Within r2SCAN+rVV10, SbP₂ (C2/m, no. 12) is found to have a shortest P–P bond length of 2.20 angstrom and a minimum Sb–P interatomic distance of 2.57 angstrom.
MgCuLaTe₃ (P2₁/m, no. 11) was studied in r2SCAN+rVV10, where its minimum Cu–Te interatomic distance equals 2.61 angstrom, its minimum Mg–Te interatomic distance equals 2.87 angstrom and its minimum La–Te interatomic distance equals 3.23 angstrom.
Within r2SCAN, Y2Rh2Al (C2/c) is found to have a minimum Rh–Al interatomic distance of 2.51 angstrom and a minimum Y–Rh interatomic distance of 2.89 angstrom.
Within r2SCAN, Cu₉Sc₂Ca (R3̄m, no. 166) is found to have a shortest Cu–Cu bond length of 2.46 angstrom, a minimum Sc–Cu interatomic distance of 2.89 angstrom and a minimum Ca–Cu interatomic distance of 2.90 angstrom.
CaLaY4 (C2/m) was studied in r2SCAN, where its shortest Y–Y bond length equals 3.54 angstrom, its shortest Ca–Ca bond length equals 3.70 angstrom and its shortest La–La bond length equals 3.70 angstrom.
Within r2SCAN+rVV10, Bi₅AgSr₈ (I4̄, no. 82) is found to have a minimum Sr–Bi interatomic distance of 3.33 angstrom and a minimum Sr–Ag interatomic distance of 3.44 angstrom.
Within r2SCAN, AlNi₄Sc (F4̄3m, no. 216) is found to have a shortest Ni–Ni bond length of 2.35 angstrom, a minimum Ni–Al interatomic distance of 2.78 angstrom and a minimum Sc–Ni interatomic distance of 2.78 angstrom.
Hf(BH4)4 (P-43m) was studied in r2SCAN+rVV10, where its minimum B–H interatomic distance equals 1.19 angstrom and its minimum Hf–H interatomic distance equals 2.12 angstrom.
Rh4PdGa5 (P4/mmm) was studied in r2SCAN, where its minimum Rh–Ga interatomic distance equals 2.59 angstrom and its minimum Pd–Ga interatomic distance equals 2.68 angstrom.
Within r2SCAN, Sn₂Rh₂Mg (P4/mbm, no. 127) is found to have a minimum Rh–Sn interatomic distance of 2.69 angstrom and a minimum Mg–Rh interatomic distance of 2.77 angstrom.
CoMg₁₃ (C2/m, no. 12) was studied in r2SCAN, where its minimum Mg–Co interatomic distance equals 2.81 angstrom and its shortest Mg–Mg bond length equals 2.92 angstrom.
Within r2SCAN+U, CsMnGaF6 (Imma) is found to have a minimum Ga–F interatomic distance of 1.87 angstrom, a minimum Mn–F interatomic distance of 2.07 angstrom and a minimum Cs–F interatomic distance of 3.08 angstrom.